Computed values

the reaction Ir(CH2CHCHCH2)(Cp)* → Ir(CH2CHCCH2)(Cp)* + H* on Ir(111) precovered with 7.4 O per nm², 1.61 nm² cell
functional: optB88-vdW//rev-vdW-DF2
remark: the same calculation in rev-vdW-DF2 missed its lab check on clean surfaces' barriers; any barrier to entering the layer is left out
energy of the transition state relative to the gas-phase reactant: -0.68 eV

splitting of Rh(CH2CHCH2)3* into Rh(CH2CHCH2)2* and CH2CHCH2* on the (111) face of rhodium with preadsorbed iodine at 3.8 × 10¹⁴ cm⁻², surface cell area 1.57 nm²
functional: RPBE//rev-vdW-DF2
remark: any barrier to entering the layer is left out; only an estimate, as no saddle converged
energy of the transition state relative to the gas-phase reactant: 1.07 eV

the reaction HCOOH* → COOH* + H* on Ru(0001) precovered with 5.9 Cl per nm², 1.02 nm² cell
functional: rev-vdW-DF2
remark: this method missed its lab check on clean surfaces' barriers; any barrier to entering the layer is left out
energy of the transition state relative to the gas-phase reactant: -0.09 eV

reaction N2H4* → 2 NH2* on Mo(110) precovered with 1.1 PhMe per nm², surface cell area 1.75 nm²
functional: rev-vdW-DF2
remark: this method missed its lab check on clean surfaces' barriers; any barrier to entering the layer is left out
energy of the transition state relative to the gas-phase reactant: -1.25 eV

reaction Ti(N(CH3)2)2Cl2* → Ti(N(CH3)2)Cl2* + N(CH3)2* on Al-terminated γ-TiAl(110) precovered with 6.6 H per nm², surface cell area 1.37 nm²
functional: rev-vdW-DF2
remark: this method missed its lab check on clean surfaces' barriers; counts from the reactant's rearranged layer
energy of the transition state relative to the gas-phase reactant: -1.79 eV
energy of the transition state less that on the clean surface, both relative to the gas: -0.13 eV

elementary reaction SiH3CH3* → SiH2CH3* + H* on the Si-terminated (111) surface of C54-phase TiSi2 at a preadsorbed Cl coverage of 10.3 nm⁻², surface cell area 1.36 nm²
functional: r²SCAN+rVV10//rev-vdW-DF2
remark: the same calculation in rev-vdW-DF2 missed its lab check on clean surfaces' barriers; the layer has a lower arrangement that the search missed; the barrier may be too high, as the path starts above the reactants' lowest state; the surface itself rearranges; counts from the reactant's rearranged layer; the top may be too high, as its layer is in a higher form than the reactant's; may include a further rebuilding of the surface
energy of the transition state relative to the gas-phase reactant: 1.36 eV

the reaction AlI3* → AlI2* + I* on Al/Ir-terminated IrAl(110) precovered with 4.9 I per nm², 1.02 nm² cell
functional: RPBE//rev-vdW-DF2
remark: any barrier to entering the layer is left out
energy of the transition state relative to the gas-phase reactant: 1.60 eV

Al(CH3)2Cl* dissociation to Al(CH3)2* and Cl* on the Al/Co-terminated CoAl(110) surface at a preadsorbed Al coverage of 14.3 nm⁻², surface cell area 0.91 nm²
functional: r²SCAN+rVV10//rev-vdW-DF2
remark: the same calculation in rev-vdW-DF2 missed its lab check on clean surfaces' barriers; the slab's lower magnetic state isn't used; further bonds break past the saddle; the top lies below the separated reactants or products
energy of the transition state relative to the gas-phase reactant: -1.55 eV

the reaction Pt(CH3)3(Cp)* → Pt(cyclo[CCHCHCHCH])(CH3)3* + H* on Si-terminated PtSi(011) (axes b < a < c) precovered with 3.8 CH3 per nm², 1.58 nm² cell
functional: RPBE//rev-vdW-DF2
energy of the transition state relative to the gas-phase reactant: 1.51 eV

reaction AlH3(N(CH3)3)* → AlH3* + N(CH3)3* on Al-terminated Al3Ti(110) precovered with 10.0 Cl per nm², surface cell area 1.4 nm²
functional: RPBE//rev-vdW-DF2
remark: the layer has a lower arrangement that the search missed; the barrier may be too high, as the path starts above the reactants' lowest state; the saddle has no imaginary mode on a rigid slab; the surface itself rearranges; the layer rearranges into a higher form than its reference, and a lower one may exist; may include a further rebuilding of the surface
energy of the transition state relative to the gas-phase reactant: 2.02 eV
energy of the transition state less that on the clean surface, both relative to the gas: 2.19 eV

AlCl3* → AlCl2* + Cl* on Sc-precovered Al/Sc-terminated Al3Sc(111) (10.3 Sc/nm²), surface cell area 1.16 nm²
functional: RPBE//rev-vdW-DF2
remark: the surface itself rearranges; the program warned about an electronic state
energy of the transition state relative to the gas-phase reactant: -3.47 eV
energy of the transition state less that on the clean surface, both relative to the gas: -2.69 eV

AlI3* → AlI2* + I* step on a NiAl(110) slab with Al/Ni termination and 1.2 iPr-dad per nm² already adsorbed, 1.64 nm² cell, iPr-dad: 1,4-diisopropyl-1,4-diazabutadiene
functional: rev-vdW-DF2
remark: this method missed its lab check on clean surfaces' barriers; an earlier saddle may be higher
energy of the transition state relative to the gas-phase reactant: -2.24 eV

reaction AlH3(N(CH3)3)* → AlH2(N(CH3)3)* + H* on Al-terminated RuAl(100) precovered with 5.6 Cl per nm², surface cell area 1.07 nm²
functional: r²SCAN+rVV10//rev-vdW-DF2
remark: the same calculation in rev-vdW-DF2 missed its lab check on clean surfaces' barriers; the search may have missed a lower arrangement of the layer; any barrier to entering the layer is left out
energy of the transition state relative to the gas-phase reactant: -3.08 eV

the reaction Cu(P(CH3)3)(Cp)* → Cu(cyclo[CCHCHCHCH])(P(CH3)3)* + H* on Al-terminated θ-CuAl2(001) precovered with 3.3 (Cp) per nm², 1.83 nm² cell
functional: optB88-vdW//rev-vdW-DF2
remark: the same calculation in rev-vdW-DF2 missed its lab check on clean surfaces' barriers; the surface itself rearranges; the layer rearranges into a higher form than its reference, and a lower one may exist; the search may have missed a lower arrangement of the layer; any barrier to entering the layer is left out
energy of the transition state relative to the gas-phase reactant: -0.05 eV

Si3H8* → SiH3SiH2SiH2* + H* on CoSi2(111), Si-terminated, 6.3 CH2CHCH2 nm⁻² precoverage, surface cell area 1.12 nm²
functional: RPBE//rev-vdW-DF2
remark: the barrier may be too high, as the path starts above the reactants' lowest state; the surface itself rearranges; the layer rearranges into a higher form than its reference, and a lower one may exist; the search may have missed a lower arrangement of the layer; a lower path may have been missed; only an estimate, as no saddle converged; the top lies below the separated reactants or products
energy of the transition state relative to the gas-phase reactant: 2.06 eV

the reaction NbBr5* → NbBr4* + Br* on Si-terminated NbSi2(10-12) precovered with 16.9 Nb per nm², 1.53 nm² cell
functional: rev-vdW-DF2
remark: this method missed its lab check on clean surfaces' barriers; the surface itself rearranges; counts from the reactant's rearranged layer; the layer is metastable; only an estimate, as no saddle converged; the top lies below the separated reactants or products
energy of the transition state relative to the gas-phase reactant: -6.70 eV